crystal	space group	system	theory	net magnetic moment [μB per atom]
tetragonal Na3MnCl5	I4/mcm, tetragonal	-	r²SCAN	0.56
cubic BaPuO3 (barium plutonate)	Pm-3m, cubic	-	PBEsol+SOC	0.73
K2BaIrO4	I-4m2	+2% biaxial strain in the (001) plane, other dimensions held	r²SCAN	0.00
orthorhombic Ca2CoCuO4	Cmmm, orthorhombic	-	BEEF-vdW	0.26